LDA run on Ga5P2As2Sb(010) slab (Cm), 8.0 Å film finished: electron affinity (EA) = 4.2 eV
PBE+D3 run on Ag3Cu5O4 (P2/m) finished: calculated maximum gap around the Fermi energy = 0.484 eV, calculated energy gap between occupied and unoccupied states = 0.484 eV